crystal, space group, functional, result
L12 NiPt3, Pm-3m, DFT-r2SCAN, volume per atom 14.3 Å³ per atom
CdBaO, "P4/nmm, tetragonal", DFT-r2SCAN, net magnetic moment μ 0.00 μ_B/atom